Calculated properties

r2SCAN+rVV10 run on monoclinic HfO2 (P21/c) alloyed with Sc and V at 9.38% and 9.38% of the metal sites, respectively, cell and ions relaxed to zero stress, single Hf26Sc3V3O64 SQS cell finished: unit-cell angle β = 98.7 deg, cell volume normalised by the number of cation sites = 33.92 Å3